Computed values

monoclinic In2Al (C2/c, No. 15), cadmium-on-aluminum substitution, substituted fraction x = 1/8 / DFT (r2SCAN) / ΔE_sub: -0.06 eV
MoAl4 (Cm), Cd substituting for Mo (10-fold site), 1 in 6 / BEEF-vdW (remark: doubtful: it includes the strain energy of another functional's geometry) / ΔE_sub: 2.82 eV
triclinic Ga4Al3As7 (P1, No. 1), zinc-on-gallium substitution (site 2 of 2), substituted fraction x = 1/8 / DFT (PBEsol) (remark: doubtful) / ΔE_sub: 0.77 eV
1T-VSe2 (P-3m1), Bi substituting for Se, 1 in 18 / r2SCAN+D3(BJ)-ATM (remark: doubtful: it includes the strain energy of another functional's geometry) / ΔE_sub: 1.14 eV
Y2CrFe (R3m), Ni substituting for Cr, 1 in 7 / DFT (LDA) (remark: doubtful: it includes the strain energy of another functional's geometry) / ΔE_sub: -0.57 eV
Co2AlGe (Fm-3m), Si substituting for Al, 1 in 8 / DFT (r2SCAN) / ΔE_sub: 0.41 eV
tetragonal NbFeRh6 (P4/mmm, No. 123), nickel-on-iron substitution, substituted fraction x = 1/4 / MACE-MPA-0 (machine-learned potential) / ΔE_sub: 0.38 eV
tetragonal LaRh2Si2N (I4/mmm, No. 139), phosphorus-on-nitrogen substitution, substituted fraction x = 1/5 / N12 (remark: doubtful: it includes the strain energy of another functional's geometry) / ΔE_sub: 2.03 eV
monoclinic Sc3In2Te6 (C2/m, No. 12), cadmium-on-indium substitution, substituted fraction x = 1/6 / SOGGA11 (remark: doubtful: it includes the strain energy of another functional's geometry) / ΔE_sub: -0.12 eV
Ni2GeO4 (Fd-3m), Rh substituting for Ge, 1 in 4 / DFT (r2SCAN) / ΔE_sub: 4.75 eV
rhombohedral AgInSe2 (R-3m, No. 166), cadmium-on-indium substitution, substituted fraction x = 1/7 / DFT (PBEsol) / ΔE_sub: 0.49 eV
cubic ScCu4Al (F-43m, No. 216), zinc-on-aluminum substitution, substituted fraction x = 1/4 / MACE-MPA-0 (machine-learned potential) / ΔE_sub: 0.21 eV